Simulation summary

Crystal, Symmetry, Case, Method, Remark, Result
tin platinum selenide (SnPt3Se8), P-3m1, -, DFT (r2SCAN), "doubtful: the average over energy may be far from the value at the Fermi level itself, and can even change the other way", density of electronic states g(E) within roughly 0.4 eV on either side of the Fermi level 0.136 states/eV per atom
intermetallic ScZrIn, P63/mmc, -, hybrid DFT (HSE06), -, density of electronic states g(E) within roughly 0.4 eV on either side of the Fermi level 0.968 states/eV per atom
intermetallic Sc8Ru2ZnCu, I4/mmm, -, r²SCAN-L, -, density of electronic states g(E) within roughly 0.4 eV on either side of the Fermi level 0.988 states/eV per atom
indium chromium oxide (InCrO2), R-3m, -, DFT (LDA), -, density of electronic states g(E) within roughly 0.4 eV on either side of the Fermi level 0.386 states/eV per atom; spin polarization near EF 72.53 %; maximum spin magnetic moment on a single atom 2.659 μ_B
CaTi2O4, Cmcm, "Zn substituting for Ti, 1 in 12", r²SCAN+SOC, -, density of electronic states g(E) within roughly 0.4 eV on either side of the Fermi level 0.372 states/eV per atom
intermetallic PdNiCuIn2, P3m1, "neutral Cu antisite on the Pd site (next to 3 Cu, 5 In and 3 Ni), 30-atom supercell", MS0, -, density of electronic states g(E) within roughly 0.4 eV on either side of the Fermi level 0.487 states/eV per atom
CrMnSb2O8, Cmmm, "neutral Cr-on-Sb antisite, 24-atom cell", DFT (PBEsol), "not the ground state; doubtful: the moment doesn't fit the electron count, so bands are partly filled on this k-mesh", density of electronic states g(E) within roughly 0.4 eV on either side of the Fermi level 0.302 states/eV per atom; spin polarization near EF 67.86 %; total magnetization of the cell 14.76 μ_B; maximum spin magnetic moment on a single atom 2.922 μ_B
intermetallic Sc3Ir2Ni, P-3m1, -, DFT (r2SCAN), -, density of electronic states g(E) within roughly 0.4 eV on either side of the Fermi level 0.469 states/eV per atom
intermetallic Zr2V3Pt, P63/mmc, "neutral Pt antisite on the Zr site, 36-atom supercell", DFT (r2SCAN), -, density of electronic states g(E) within roughly 0.4 eV on either side of the Fermi level 0.951 states/eV per atom
intermetallic Mn2Rh9Cu, P4/mmm, "neutral Mn antisite on the Cu site, 48-atom supercell", DFT (PBEsol), -, density of electronic states g(E) within roughly 0.4 eV on either side of the Fermi level 1.214 states/eV per atom; spin polarization near EF 28.81 %; maximum spin magnetic moment on a single atom 2.579 μ_B
SnCd4S3Te2, Cm, -, hybrid DFT (HSE06), -, density of electronic states g(E) within roughly 0.4 eV on either side of the Fermi level 0.119 states/eV per atom
Zr2HfS2Te2Se2, Cm, -, rVV10, -, density of electronic states g(E) within roughly 0.4 eV on either side of the Fermi level 0.230 states/eV per atom; ΔE_mix vs. Cm HfZr2S2Se4 and Cm HfZr2S2Te4 3.446 meV per atom
intermetallic Y6CoSn2, P31m, -, r²SCAN+rVV10+SOC, -, density of electronic states g(E) within roughly 0.4 eV on either side of the Fermi level 1.133 states/eV per atom
barium strontium manganese oxide (Ba2SrMnO6), Fm-3m, -, vdW-DF, -, density of electronic states g(E) within roughly 0.4 eV on either side of the Fermi level 0.687 states/eV per atom; spin polarization near EF 55.51 %; maximum spin magnetic moment on a single atom 1.324 μ_B
AuCu6Sn5, Pm, "neutral Cu vacancy (next to 2 Cu and 6 Sn), 24-atom cell", DFT (r2SCAN), -, density of electronic states g(E) within roughly 0.4 eV on either side of the Fermi level 0.362 states/eV per atom
intermetallic Ag5Sn2, P-1, -, GAM, -, density of electronic states g(E) within roughly 0.4 eV on either side of the Fermi level 0.303 states/eV per atom
intermetallic AuCu5Sn4, P1, "neutral Cu vacancy (next to 4 Cu and 6 Sn), 30-atom supercell", HSEsol, -, density of electronic states g(E) within roughly 0.4 eV on either side of the Fermi level 0.275 states/eV per atom
Nb2Zr3CN4, Cm, "Nb-site W (next to 3 C and 3 N), substitution level 1/6", hybrid DFT (HSE06), -, density of electronic states g(E) within roughly 0.4 eV on either side of the Fermi level 0.264 states/eV per atom
tin germanide (SnGe4), Imma, -, v2-sregTM, -, density of electronic states g(E) within roughly 0.4 eV on either side of the Fermi level 0.056 states/eV per atom
intermetallic Ta2NbMo9, Immm, -, DFT (LDA), -, density of electronic states g(E) within roughly 0.4 eV on either side of the Fermi level 0.520 states/eV per atom
intermetallic PtAu7, Fm-3m, "neutral Au self-interstitial, 32-atom supercell", hybrid DFT (HSE06), -, density of electronic states g(E) within roughly 0.4 eV on either side of the Fermi level 0.214 states/eV per atom
Ti2Ni3Si4, P-3m1, "Zr substituting for Ti, 1 in 8", DFT (r2SCAN), -, density of electronic states g(E) within roughly 0.4 eV on either side of the Fermi level 0.387 states/eV per atom
strontium titanium gallium oxide (Sr2TiGaO6), Fm-3m, "neutral O vacancy, 30-atom supercell", DFT (PBEsol), "doubtful: the average over energy may be far from the value at the Fermi level itself, and can even change the other way", density of electronic states g(E) within roughly 0.4 eV on either side of the Fermi level 0.408 states/eV per atom
FePtCo2Mn8, Pm, -, DFT (r2SCAN), -, density of electronic states g(E) within roughly 0.4 eV on either side of the Fermi level 0.593 states/eV per atom; spin polarization near EF -46.01 %; maximum spin magnetic moment on a single atom 3.839 μ_B